Computed values

crystal & symmetry & case & functional & result \\
\hline
Mo$_8$W$_2$Nb & No. 12 & ε$_{biax}$ = -2.4% in the (010) plane & r2SCAN & d$_{max}$ from Nb to its first coordination shell 2.738 Å; strain along the (010) plane normal 1.680 % \\
Pd$_2$Nb & No. 71 & ε$_{biax}$ = -1.2% in the (001) plane & r2SCAN & d$_{max}$ from Nb to its first coordination shell 2.840 Å; strain along the (001) plane normal 1.021 % \\